Simulation summary

With GGA-PBEsol, we obtain for VMo3(010) surface (space group Immm, orthorhombic) (10.9 Å thick film) a work function Φ of 4.66 eV.
With r²SCAN, we obtain for the B_C defect (next to 3 Hf and 3 Zr) in Hf2Zr3C2N3 (space group R3m, rhombohedral) (1 of 8 replaced) a unit cell dimension a of 3.270 Å, a c-axis lattice parameter of 40.05 Å, a ⟨d_NN⟩ (dopant site, 6-fold coordination) of 2.330 Å and an atomic volume change ΔΩ/Ω_0 of 0.587 %.
With r²SCAN-L, we obtain for MgAg3ZnGa(100) surface (space group P21/m, monoclinic) (22.2 Å thick film) a work function Φ of 4.10 eV.
With DFT-LDA, we obtain for Sn2Ge3STe4 (space group Cm) an atomic volume of 26.5 Å³/atom.
With HSE, we obtain for RbAgO2(100) surface (space group Cmcm, orthorhombic) (11.6 Å thick film) a surface formation energy of 0.19 J m-2.
Calculations on Pt3Ni5 (space group R3m, rhombohedral) with MEAM (force field) yield a K_0 of 222 GPa.
Calculations on Co2PtNi3Al6(100) surface (space group P2/m, monoclinic) (6.1 Å thick film) with PET-OMat-S (machine-learned potential) yield a surface formation energy of 1.67 J m-2.
Calculations on CsYHgSe3(110) surface (space group Cmcm, orthorhombic) (12.2 Å thick film) with HSE yield an ionisation energy of 5.63 eV.